Computed values

HfTaC2 in R-3m, neutral Hf-on-Ta antisite, 28-atom cell, from the pure elements / PBE (remark: doubtful: it includes the strain energy of another functional's geometry) / defect formation energy: -0.53 eV
W2CSi in P-6m2, (11-20) surface, 10.4 Å film / r2SCAN / specific surface energy: 2.70 J m-2
Ti3CN2 in P-3m1, Sn substituting for Ti (next to 6 N), 1 in 12 / PET-MAD-S 1.6 (machine-learned potential) / substitutional energy: 6.11 eV
cubic BaMnO3, neutral barium-site vacancy, calculated in a cell of 40 atoms / r2SCAN / net spin magnetisation per cell: 2 μB / largest local magnetic moment (spin contribution): 2.332 μB
CuSe (copper selenide) in #194, (10-10) facet, film thickness 6.7 Å / PBEsol / electronic density of states near the Fermi level (within about 0.2 eV): 0.643 states/eV per atom
In in #194, tin on a lattice site (site 2 of 2), 25% Sn-doped / PBE / lattice parameter along the a axis: 3.375 Å / c-axis length: 11.25 Å / ⟨d⟩ from the doped site to its 12 NNs: 3.393 Å / volumetric strain based on volume per atom: 0.651 %
Mn2IrGe in F-43m / PBEsol / electronic density of states near the Fermi level (within about 0.4 eV): 0.706 states/eV per atom / spin polarization near the Fermi level: 79.80 % / largest local magnetic moment (spin contribution): 2.880 μB
SnHfO4 (tin hafnium oxide) in #109, (110) facet, film thickness 7.3 Å / PBE0@PBE / calculated minimum direct energy gap: 4.773 eV
InGaSb2 (indium gallium antimonide) in #156, (11-20) facet, film thickness 9.1 Å / HSEsol / calculated bandgap: 1.44 eV [measured: bulk Ga0.5In0.5Sb (alloy, F-43m): band gap 0.43 eV]
In2SeS in #8, free-standing 2D crystal, 1L nanosheet / PBE+D3(BJ) (remark: doubtful) / EA: 4.35 eV
Sc5InN6 in P2/m, C substituting for N (site 3 of 4), 1 in 12 / HSE06 / calculated widest band gap in the vicinity of the Fermi level: 0.932 eV / calculated energy separation between the highest filled and lowest empty states: 0.000 eV
zinc blende CdO, (110) facet, film thickness 10.9 Å / HSE06 / VBM depth below vacuum: 6.60 eV
Ba2AlAs (barium aluminum arsenide) in #38 / PBE / E_f: -0.64 eV per atom
CaN2 (calcium nitride) in #139, substitutional tantalum on the calcium site, 1/8 substitution / PET-OMAD-S (machine-learned potential) / substitutional energy: 0.64 eV
WMoSe4 (tungsten molybdenum selenide) in #12, substitutional bismuth on the molybdenum site, 1/4 substitution / HSE06 (remark: doubtful: the step to a band edge, which was taken from another method's bands, may not hold here) / calculated energy separation between the highest filled and lowest empty states: 0.000 eV
Zr2SSe3 in #8, free-standing 2D crystal, 1L nanosheet / revTPSS / mh* (harmonic average over directions): 0.195 mₑ
HfTiSi2 (hafnium titanium silicide) in #31 / AM05 / electronic density of states near the Fermi level (within about 0.2 eV): 0.279 states/eV per atom
PbHgSe2 (lead mercury selenide) in #160 / GLLB-SC / average electron effective mass: 0.28 mₑ
GdRuPdSi2 (gadolinium ruthenium palladium silicide) in #119 / PBE / E_f: -0.90 eV per atom
Ti4NbN5 (titanium niobium nitride) in #12, neutral nitrogen-site vacancy (next to 1 Nb and 5 Ti), calculated in a cell of 30 atoms / PBE / average outward displacement of the defect's nearest neighbors: 0.078 Å / maximum atomic displacement in the host lattice: 0.092 Å
antifluorite Li2O, (111) facet, film thickness 21.4 Å / revPBE (remark: doubtful: it includes the strain energy of another functional's geometry) / specific surface energy: 0.41 J m-2
Ca3GaAl2Sb in Imm2, (100) surface, 8.6 Å film / LDA / electronic density of states near the Fermi level (within about 0.2 eV): 0.424 states/eV per atom
WMoSe3Te in #12, free-standing 2D crystal, 1L nanosheet / r²SCAN+D3(BJ) (remark: doubtful) / VBM depth below vacuum: 5.50 eV
In5GaN6 (indium gallium nitride) in #8 / PBE / mean N–neighbor distance (4 nearest neighbors): 2.153 Å